Calculations on Hf<sub>Ta</sub> in tantalum nitride Ta<sub>4</sub>N<sub>5</sub> (#87) (element-rich limits at μ<sub>i</sub> = μ<sub>i</sub>(pure element) or where a vacancy formation energy reaches zero, other compounds neglected) with r2SCAN (remark: not checked against measurements) yield a solution energy (Ta-rich, Hf from bulk Hf) of -1.47 eV and a solution energy (N-rich, Hf from bulk Hf) of -3.43 eV.

Calculations on an extra Co atom in amorphous SnO2 (charge +3, Fermi level at mid-gap, mean over cells' lowest sites) with HSE06 on r2SCAN geometries (remark: not checked against measurements; a learned potential made the glass) yield a solution energy (against a free Co atom) of -7.45 eV.

Calculations on Zn<sub>Al</sub> in niobium trialuminide (NbAl<sub>3</sub>) (#139) (energetically preferred site among the inequivalent ones) with PBEsol on r2SCAN geometries (remark: not checked against measurements) yield a solution energy (against bulk Zn and bulk Al) of 0.34 eV.

Calculations on Bi<sub>Ta</sub> in tantalum nitride (TaN) (#189) (energetically preferred site among the inequivalent ones) with optB86b-vdW on r2SCAN geometries (remark: not checked against measurements; may not be converged with the cell's size) yield a solution energy (against bulk Bi and bulk Ta) of 5.08 eV.

Calculations on Cr on Nb's site in Nb2N (P-31m) (rich limits set by the pure elements or spontaneous vacancies, ignoring other compounds) with PBEsol on r2SCAN geometries (remark: not checked against measurements) yield a solution energy (Nb-rich, Cr from bulk Cr) of 1.55 eV and a solution energy (N-rich, Cr from bulk Cr) of -0.05 eV.

With RPBE on r2SCAN geometries, we obtain for Be<sub>Mo</sub> in trimolybdenum silicide (Mo<sub>3</sub>Si) (#223) (element-rich limits at μ<sub>i</sub> = μ<sub>i</sub>(pure element) or where a vacancy formation energy reaches zero, other compounds neglected) (remark: not checked against measurements) a solution energy (Mo-rich, Be from bulk Be) of 1.35 eV and a solution energy (Si-rich, Be from bulk Be) of 0.94 eV.

Calculations on one He atom in amorphous Sc2O3 (at one cell's lowest site, centred 2.1 Å from the nearest atom of the undisturbed glass, closest contact He to Sc 2.14 Å) with r2SCAN on r2SCAN+rVV10 geometries (remark: not checked against measurements; a learned potential made the glass) yield a solution energy (from the free gas, negative if bound) of 0.59 eV.

With r2SCAN+rVV10 on r2SCAN geometries, we obtain for interstitial Ni in amorphous Ta<sub>3</sub>N<sub>5</sub> (q = +2, midgap Fermi level, mean over the most stable site in each supercell) (remark: not checked against measurements; a learned potential made the glass) a solution energy (against bulk Ni) of -0.84 eV and a solution energy (against a free Ni atom) of -5.69 eV.

With r2SCAN, we obtain for interstitial P in amorphous W<sub>4</sub>N (initially placed in the largest voids and relaxed, averaged over sites) (remark: not checked against measurements; a learned potential made the glass) a solution energy (against bulk P) of -0.65 eV.

With PBEsol on r2SCAN geometries, we obtain for Re<sub>Ta</sub> in tantalum hemicarbide (Ta<sub>2</sub>C) (#164) (remark: not checked against measurements) a solution energy (against bulk Re and bulk Ta) of 1.10 eV.

With PBEsol on r2SCAN geometries, we obtain for an interstitial Mo atom in sp²-bonded a-BN (q = +3, midgap Fermi level, mean over the most stable site in each supercell) (remark: not checked against measurements; the glass is a bond-switching model; the guest binds to a flaw of the glass in some cells; the glass settled further in some cells; this method may prefer other sites) a solution energy (against bulk Mo) of 5.35 eV and a solution energy (against a free Mo atom) of -1.77 eV.

With PBEsol on r2SCAN geometries, we obtain for Rh on Mo's site in MoSi2 (I4/mmm) (rich limits set by the pure elements or spontaneous vacancies, ignoring other compounds) (remark: not checked against measurements; may not be converged with the cell's size) a solution energy (Mo-rich, Rh from bulk Rh) of 1.04 eV and a solution energy (Si-rich, Rh from bulk Rh) of -0.77 eV.

Calculations on Sb<sub>Zr</sub> in zirconium (Zr) (#194) with RPBE on r2SCAN geometries (remark: not checked against measurements) yield a solution energy (against bulk Sb) of -1.29 eV.

With RPBE on r2SCAN geometries, we obtain for Na<sub>Hf</sub> in hafnium carbide (HfC) (#225) (element-rich limits at μ<sub>i</sub> = μ<sub>i</sub>(pure element) or where a vacancy formation energy reaches zero, other compounds neglected) (remark: not checked against measurements) a solution energy (Hf-rich, Na from bulk Na) of 6.24 eV and a solution energy (C-rich, Na from bulk Na) of 5.12 eV.

Calculations on Sb<sub>i</sub> in zirconium diboride (ZrB<sub>2</sub>) (#191) with optB86b-vdW on r2SCAN geometries (remark: not checked against measurements; may not be converged with the cell's size; it pushes an atom of B off its site) yield a solution energy (against bulk Sb) of 12.50 eV.

With RPBE on r2SCAN geometries, we obtain for Fe<sub>Al</sub> in platinum dialuminide (PtAl<sub>2</sub>) (#225) (remark: not checked against measurements) a solution energy (against bulk Fe and bulk Al) of 1.63 eV.

Calculations on Ge on C's site in Ti3SiC2 (P63/mmc) with r2SCAN (remark: not checked against measurements) yield a solution energy (against bulk Ge and diamond) of 4.00 eV.

Calculations on Pd on Zr's site in ZrSi2 (Cmcm) (rich limits set by the pure elements or spontaneous vacancies, ignoring other compounds) with PBEsol on r2SCAN geometries (remark: not checked against measurements) yield a solution energy (Zr-rich, Pd from bulk Pd) of 2.65 eV and a solution energy (Si-rich, Pd from bulk Pd) of 0.37 eV.

Calculations on interstitial Os in Ta2N (P-31m) with PBEsol on r2SCAN geometries (remark: not checked against measurements) yield a solution energy (against bulk Os) of 6.41 eV.

Calculations on Sn<sub>Ir</sub> in iridium oxide (IrO<sub>2</sub>) (#136) with r2SCAN (remark: not checked against measurements) yield a solution energy (against bulk Sn and bulk Ir) of -2.22 eV.

With r2SCAN+rVV10 on rescaled r2SCAN geometries, we obtain for P bound to the Ti vacancy in dititanium nitride (Ti<sub>2</sub>N) (#136) (P in a Ti vacancy surrounded by 5 Ti and 1 N, N host atoms displaced from ideal sites, vacancy creation included, P supplied by PH<sub>3</sub> decomposition to H<sub>2</sub>, removed Ti to pure Ti) (remark: not checked against measurements) a solution energy (without zero-point energy) of 3.01 eV and a solution energy (with zero-point energy from r2SCAN) of 2.83 eV.

Calculations on one Xe atom in a-Si:H with 10 at.% H (H<sub>12</sub>Si<sub>108</sub> model) (lowest-energy interstitial site of one cell, centre 2.82 Å from the nearest pristine host atom, shortest contact with the host Xe···Si 3.05 Å) with r2SCAN on r2SCAN+rVV10 geometries (remark: not checked against measurements; a learned potential made the glass) yield a solution energy (from the free gas, negative if bound) of 1.86 eV.

Calculations on Zn<sub>Ti</sub> in titanium disilicide (TiSi<sub>2</sub>) (#63) with r2SCAN (remark: not checked against measurements) yield a solution energy (against bulk Zn and bulk Ti) of 4.34 eV.

Calculations on interstitial Tl in amorphous Al<sub>2</sub>O<sub>3</sub> (q = +1, midgap Fermi level, mean over the most stable site in each supercell) with r2SCAN+rVV10 on r2SCAN geometries (remark: not checked against measurements; a learned potential made the glass; the glass settled further in some cells) yield a solution energy (against bulk Tl) of 0.59 eV and a solution energy (against a free Tl atom) of -1.77 eV.

Calculations on Ge<sub>Al</sub> in Sc-Al compound ScAl (#221) with PBEsol on r2SCAN geometries (remark: not checked against measurements) yield a solution energy (against bulk Ge and bulk Al) of -0.26 eV.

With RPBE on r2SCAN geometries, we obtain for Sb<sub>Al</sub> in titanium aluminum carbide Ti<sub>2</sub>AlC (#194) (remark: not checked against measurements) a solution energy (against bulk Sb and bulk Al) of -0.68 eV.

With r2SCAN, we obtain for Mn<sub>Ni</sub> in dinickel silicide (Ni<sub>2</sub>Si) (#62) (lowest-energy inequivalent site, rich limits bounded by the elemental phases or spontaneous vacancy formation, competing compounds not considered) (remark: not checked against measurements) a solution energy (Ni-rich, Mn from bulk Mn) of 0.52 eV and a solution energy (Si-rich, Mn from bulk Mn) of -0.27 eV.

With PBE0-D3(BJ) on r2SCAN+rVV10 geometries, we obtain for one Ar atom in vitreous Ga<sub>2</sub>O<sub>3</sub> (lowest-energy interstitial site of one cell, centre 2.26 Å from the nearest pristine host atom, shortest contact with the host Ar···O 2.68 Å) (remark: not checked against measurements; a learned potential made the glass; bonds of the glass change) a solution energy (from the free gas, negative if bound) of 1.09 eV.

Calculations on Cr<sub>Ti</sub> in titanium aluminum nitride Ti<sub>2</sub>AlN (#194) with RPBE on r2SCAN geometries (remark: not checked against measurements) yield a solution energy (against bulk Cr and bulk Ti) of 1.73 eV.

With RPBE on r2SCAN geometries, we obtain for Ni<sub>N</sub> in tantalum nitride Ta<sub>4</sub>N<sub>3</sub> (#139) (B1-derived structure with ordered vacancies, energetically preferred inequivalent site) (remark: not checked against measurements) a solution energy (against bulk Ni and N2) of 4.05 eV.

With RPBE on r2SCAN geometries, we obtain for Os<sub>Al</sub> in scandium trialuminide (Al<sub>3</sub>Sc) (#221) (remark: not checked against measurements) a solution energy (against bulk Os and bulk Al) of -0.14 eV.

With r2SCAN, we obtain for Ru<sub>Pd</sub> in palladium silicide (Pd<sub>2</sub>Si) (#189) (lowest-energy inequivalent site, rich limits bounded by the elemental phases or spontaneous vacancy formation, competing compounds not considered) (remark: not checked against measurements) a solution energy (Pd-rich, Ru from bulk Ru) of 0.78 eV and a solution energy (Si-rich, Ru from bulk Ru) of -0.26 eV.